Simulation summary

crystal & space group & method & remark & energy of mixing from InB4PSb4 and InB4PAs4 in the I-4 structure [meV/atom] \\
\hline
InB4PSb2As2 & P1 & optB86b-vdW & doubtful: it includes the strain energy of another functional's geometry & 23.73 \\